| Crystal | Symmetry | Case | Functional | Remark | Result |
|---|---|---|---|---|---|
| Al3GaP4 | P-43m | Mn at an interstitial site, ordered alloy | HSE06 | a lower state may be missing; this method missed its lab check on levels | luminescence band width at 300 K for capture of a hole by the defect with charge +1 0.23 eV |
| tetragonal BTO | P4mm | substitutional Fe impurity at the Ti site | DD-RSH-CAM | the perfect host is probably unstable at 0 K; a charge may not be stable; this method missed its lab check on levels | PL band width W(300 K) for electron capture by the 0 state 0.66 eV |
| α-TeO2 | P41212 | interstitial Pd | HSE06 | a lower state may be missing; this method missed its lab check on levels | luminescence band width at 300 K for capture of a hole by the defect with charge 0 0.66 eV |
| InAl3P4 | P-43m | Ta on In's site, an ordered alloy | DD-RSH-CAM | - | luminescence band width at 300 K for capture of a hole by the defect with charge 0 0.24 eV |
| CdTe (cadmium telluride) | - | substitutional Bi impurity at the Te site | HSE06 | not checked against measurements | PL band width W(300 K) for electron capture by the 0 state 0.31 eV |
| sphalerite (zinc sulphide) | - | substitutional Cr impurity at the Zn site | HSE06 | this method missed its lab check on levels | PL band width W(300 K) for electron capture by the +1 state 0.39 eV |
| AlInP2 | P-4m2 | substitutional Ru impurity at the In site | DD-RSH-CAM | - | luminescence band width at 300 K for capture of a hole by the defect with charge -1 0.26 eV |
| ZrSiO4 (zirconium silicate) | I4_1/amd | substitutional Cu impurity at the Zr site | HSE06 | this method missed its lab check on levels | luminescence band width at 300 K for capture of a hole by the defect with charge -3 0.69 eV |
| MgZn3Se4 | P-43m | Nb on Zn's site, an ordered alloy | HSE06 | - | PL band width W(300 K) for electron capture by the +2 state 0.33 eV |
| Al7BN8 | Cm | Ag on B's site, an ordered alloy | DD-RSH-CAM | - | PL band width W(300 K) for electron capture by the -1 state 0.56 eV |
| ferroelectric LiNbO3 | R3c | interstitial Mo | DD-RSH-CAM | a lower state may be missing; an unsure finite-size correction; a charge may not be stable; the guest may have taken a host atom's site; this method missed its lab check on levels | luminescence band width at 300 K for capture of a hole by the defect with charge +5 0.85 eV |
| Zn4SeS3 | P-43m | substitutional Ge impurity at the S site, ordered alloy | DD-RSH-CAM | - | luminescence band width at 300 K for capture of a hole by the defect with charge -1 0.39 eV |
| CdMg3Te4 | P-43m | substitutional Cr impurity at the Mg site, ordered alloy | HSE06 | this method missed its lab check on levels | luminescence band width at 300 K for capture of a hole by the defect with charge -1 0.25 eV |
| rhombohedral yttrium oxyfluoride | - | substitutional K impurity at the Y site | DD-RSH-CAM | - | PL band width W(300 K) for electron capture by the -1 state 0.77 eV |
| C-type scandia | - | substitutional Nb impurity at the Sc site, Wyckoff 8a site, 6-fold coordinated by O, mean neighbour distance 2.12 Å | HSE06 | - | luminescence band width at 300 K for capture of a hole by the defect with charge +1 0.72 eV |
| Al7GaN8 | Cm | substitutional Sr impurity at the Al site, ordered compound, not a random alloy, Wyckoff site 2a, 4 × N at d_avg = 1.90 Å | DD-RSH-CAM | a lower state may be missing; this method missed its lab check on levels | PL band width W(300 K) for electron capture by the 0 state 0.60 eV |
| Dy2O3 | Ia-3 | Cr on Dy's site, on the 8a site with 6 O neighbours at a mean 2.28 Å | DD-RSH-CAM | this method missed its lab check on levels | PL band width W(300 K) for electron capture by the +1 state 0.76 eV |
| Ge4SeS3 | P-1 | substitutional Sb impurity at the Se site, ordered alloy | HSE06 | not checked against measurements | PL band width W(300 K) for electron capture by the 0 state 0.28 eV |
| Al7ScN8 | Cm | substitutional Ca impurity at the Sc site, ordered alloy | DD-RSH-CAM | a lower state may be missing; this method missed its lab check on levels | PL band width W(300 K) for electron capture by the 0 state 0.63 eV |
| ceria (CeO2) | Fm-3m | interstitial Co | DD-RSH-CAM | a lower state may be missing; this method missed its lab check on levels | luminescence band width at 300 K for capture of a hole by the defect with charge +1 0.58 eV |
| GaSb (gallium antimonide) | - | substitutional Br impurity at the Sb site | DD-RSH-CAM | an unsure finite-size correction | luminescence band width at 300 K for capture of a hole by the defect with charge +1 0.20 eV |
| Al8SbAs7 | F-43m | substitutional Pb impurity at the Al site, ordered alloy, 16e Wyckoff site, 4-fold As coordination, average bond length 2.48 Å | DD-RSH-CAM | this method missed its lab check on levels | luminescence band width at 300 K for capture of a hole by the defect with charge 0 0.25 eV |
| Al4Sb3As | P-43m | substitutional W impurity at the Al site, ordered alloy | DD-RSH-CAM | - | PL band width W(300 K) for electron capture by the +1 state 0.25 eV |